Al/W co-substituted Hf0.5Zr0.5O2 (monoclinic, P21/c) with cation fractions of 12.5% and 6.25%, respectively, no applied stress, one SQS realization with cell contents Hf13Zr13Al4W2O64 by HSE06 -> tr(ε^S)/3 (static, relative) 20.4, lowest principal clamped static permittivity ε^S 15.5, middle eigenvalue of the static dielectric tensor at fixed strain 20.1, maximum principal static dielectric constant, strain-clamped 25.4
isolated neutral Al–Cr diatomic system, lowest electronic state found, head-on collision, vs. center-of-mass energy by scalar-relativistic PBE0 (remark: not checked against measurements) -> distance of closest approach r_0 at E = 1 eV 1.926 Å, distance of closest approach r_0 at E = 3 eV 1.743 Å, distance of closest approach r_0 at E = 10 eV 1.446 Å, distance of closest approach r_0 at E = 30 eV 1.171 Å, distance of closest approach r_0 at E = 100 eV 0.908 Å, distance of closest approach r_0 at E = 300 eV 0.656 Å
TS for the homogeneous vapor-phase exchange of ligands that converts TiF4 and SiH2I2 into TiF3I and SiH2FI, singlet pathway by ωB97X-D3(BJ) -> length of the Ti-F bond being cleaved 2.07 Å, MBO of the breaking Ti–F bond 0.33, length of the Si-I bond being cleaved 2.72 Å, MBO of the breaking Si–I bond 0.60, Ti-I distance (forming bond) 2.67 Å, Mayer bond index for the forming Ti-I bond 0.82
gas-phase dissociative electron attachment e⁻ + AlMe2(vinyl) → AlMe(vinyl) + CH3⁻ by r2SCAN-D4//ωB97X-D3(BJ) (remark: not checked against measurements) -> E_th (thermochemical, 0 K) 3.41 eV
electron-impact fragmentation of NbCl5 gas into the cation NbCl4⁺ and the atomic anion Cl⁻ by CCSD(T)//ωB97X-D3(BJ) (remark: not checked against measurements) -> E_th (thermochemical, 0 K) 7.10 eV
H-covered Si(001)-2×1, reaction H* + H* → H2(g) (recombinative desorption) at the two atoms of one dimer (Ge-H and Ge-H), 2.36 nm² cell by transition-state theory on ωB97M-V//r2SCAN+rVV10 with a CCSD(T) cluster correction (remark: r2SCAN+rVV10 missed its lab check on barriers) -> decadic logarithm of the kinetic constant for passing over the barrier, k in s⁻¹, at 400 °C -4.9, decadic logarithm of the kinetic constant for passing over the barrier, k in s⁻¹, at 600 °C -0.6, decadic logarithm of the kinetic constant for passing over the barrier, k in s⁻¹, at 800 °C 2.1, decadic logarithm of the kinetic constant for passing over the barrier, k in s⁻¹, at 1000 °C 3.9
Ti- and O-deficient SrTiO3 perovskite (1 V_Ti and 2 V_O in 8 formula units), lowest-energy config. found, stress = 0, SG P1, pseudocubic a ≤ b ≤ c, single domain, 0 K, const. strain by PBEsol (remark: the same calculation in r2SCAN+rVV10 missed its lab check; the cell is polar, so this may be a frozen ferroelectric's response; omits the quantum motion that keeps real SrTiO3 non-polar) -> ⟨ε_s⟩ 104, static k-value in the a direction 131, static permittivity in the b direction 100, static dielectric constant along c 81.4
zinc-blende CdS in F-43m, substitutional carbon on the sulfur site by HSE06 -> photoluminescence linewidth at room temperature for recombination of a valence-band hole with the defect in charge state -1 0.38 eV
Si–Si bond scission in SiH3-SiH3 (Si cluster model) by aqueous OH⁻, associative attack at 1 molar etchant, with 3 more water molecules included explicitly by r2SCAN-D4/SMD//B3LYP-D4 (remark: this method missed its lab check; the change with temperature is unreliable) -> decadic logarithm of the Eyring–Polanyi rate per bond in s⁻¹ at 80 °C with etchant at 1 mol dm⁻³ 4.1
α-GeSe in Pnma, Br on Se's site by HSE06 -> nearest-neighbor Br-Ge distance (charge state +1) 2.63 Å, Br displacement from the ideal lattice site, charge state +1 0.13 Å, nearest-neighbor Br-Ge distance (charge state -1) 2.55 Å, Br displacement from the ideal lattice site, charge state -1 0.15 Å
amorphous InGaZnO4, Zn atom (bonded to 4 O; to 3 O without the defect; 3.08 Å from the defect) at an O vacancy holding one H (charge -1; as H on metal; the missing O was bonded to 2 Ga and 1 Zn; nearest metals Ga at 1.9 Å, Zn at 2.1 Å, Ga at 2.7 Å, Ga at 3.1 Å and Zn at 3.4 Å) by r2SCAN (remark: not checked against measurements; a learned potential made the glass; it may ionize in a larger cell; metals trap two of the electrons, and in HSE06 such forms are almost never as stable as charge +1; without the cell's charged background, about 0.2 eV higher per unit of positive charge; with the core hole its sign may differ) -> Zn 1s binding energy shift in the initial-state approximation, relative to the Zn mean in the pristine film 0.35 eV, initial-state ΔBE(Zn 1s) vs. the same atom without the defect -0.45 eV
amorphous Al2O3 surface with an OH density of 7.2 nm⁻², MoCl5 adsorbed on a full inhibitor layer of aniline (bound by aniline + OH* → C6H6N* + H2O; 4.5 per nm²), surface cell area 1.11 nm², p = 10 Pa by transition-state theory on optB88-vdW//r2SCAN+rVV10 (remark: not checked against measurements; one patch of a glass that a learned potential made; the slab has a lower form; with estimated vibrations) -> log10 θ_eq of the intact molecule at 400 °C, neglecting reactions -7.9
the reaction Al(CH3CH(CH2)CH3)3* + Ti(N(CH3)2)2Cl2* → Al(CH3CH(CH2)CH3)3Cl* + Ti(N(CH3)2)2Cl* on Al-terminated Al3Ti(110) by rev-vdW-DF2 (remark: this method missed its lab check) -> E_TS − E_IS, with the reactants adsorbed separately as the initial state 0.59 eV
the gas-phase dissociative ionization e⁻ + Al(NCO)2 → Al(NCO)⁺ + NCO + 2 e⁻ by CCSD(T)//ωB97X-D3(BJ) (remark: not checked against measurements) -> E_th (thermochemical, 0 K) 12.34 eV
4H-SiC(0001), with one H on each top Si atom, after adsorbing 6.1 HCl per nm², removal of one surface atom as SiCl4(g), 0.98 nm² slab cell by RPBE//r2SCAN+rVV10 (remark: not checked against measurements; a rebuilt layer, which a real surface needn't reach; an upper bound; on the hexagonally stacked one of this polytype's two terraces) -> lowest-energy removal cost among the sites examined, any ligands taken off the surface 0.66 eV
CH2C(O)CHCCH adsorbed on the Mo(110) surface by RPBE//rev-vdW-DF2 (remark: the same calculation in rev-vdW-DF2 missed its lab check) -> reaction energy to form it from the gases CH4, H2O and H2 5.06 eV
wz-ZnO:Li,Al with 25% Li and 25% Al as percentages of all cation sites, no applied stress, one SQS realization with cell contents Zn24Li12Al12O48 by HSE06 (remark: this method missed its lab check) -> calculated bandgap energy (counting any defect levels) 2.8 eV
gaseous WOCl4(OH2), name: aquatetrachlorooxotungsten by ωB97X-D3(BJ) -> W Hirshfeld charge 0.64 e, Hirshfeld charge of the monatomic O ligand on the W center -0.23 e, minimum Hirshfeld atomic charge q(Cl) -0.17 e, most positive Hirshfeld charge on a single Cl atom -0.13 e, Hirshfeld charge on the aqua ligand 0.19 e
TaSi2 in P6222, W on Si's site by optB86b-vdW on r2SCAN geometries (remark: not checked against measurements) -> solution energy of W relative to bulk W and bulk Si 2.49 eV
isolated neutral Mg–Re diatomic system, lowest potential curve found, separated-atom asymptote set to zero by scalar-relativistic CCSD(T) (remark: not checked against measurements; lacks spin-orbit coupling, which matters here) -> pair potential V(r) at r = 1 Å 110.1 eV, pair potential V(r) at r = 1.1 Å 72.06 eV, pair potential V(r) at r = 1.2 Å 47.28 eV, pair potential V(r) at r = 1.3 Å 31.73 eV, pair potential V(r) at r = 1.4 Å 21.94 eV, pair potential V(r) at r = 1.5 Å 15.15 eV
CH2NH2(ads) → CH2NH(ads) + H(ads) on Al-terminated RuAl(100) by RPBE//rev-vdW-DF2 (remark: not checked against measurements) -> ΔE_r (each adsorbed species calculated separately) 0.35 eV
amorphous SiO2 with 4.1 OH per nm², band of the O-H stretch of hydrogen-bonded OH bonded to Si (the higher in wavenumber of 2 such; one mode per cell) at the reacting site before the step O-H* + O-SiH3* → (O)2SiH2* + H2 (earlier: SiH3(NiPr2) binds at O-H and loses NiPr2 as HNiPr2), 1.5 nm² cell by r2SCAN+rVV10 (remark: not checked against measurements; one small patch, and a learned potential made the glass) -> I_IR per cell (E ⊥ surface) 16 km/mol
gas-phase dissociative electron attachment e⁻ + Te(SiMe3)F → Te(SiMe3)⁻ + F by CCSD(T)//ωB97X-D3(BJ) (remark: not checked against measurements) -> E_th (thermochemical, 0 K) 1.21 eV
O/ε-TaN(10-11) (atomic adlayer, N-terminated substrate), slab cell with a surface area of 1.12 nm² by rev-vdW-DF2 (remark: the surface itself rearranges; may be far too high, as forms that rebuild the surface were set aside) -> electron work function at a surface coverage of 17.9 nm⁻² 6.27 eV, mean Bader partial charge summed over each adsorbate, at 17.9 adsorbates per square nanometer -0.98 e